First-principles data

When a Ga atom (bonded to 6 O; 3.79 Å from the defect) at interstitial H (charge +1; as a hydroxyl; nearest metals Ga at 2.4 Å, Zn at 2.4 Å, Zn at 2.5 Å, Zn at 2.8 Å and Ga at 2.9 Å) in InGaZnO<sub>4</sub> in the amorphous phase is calculated with LAK on r2SCAN geometries (remark: such values missed their lab check; a learned potential made the glass), the quadrupole coupling C_Q of ⁷¹Ga is 12.0 MHz.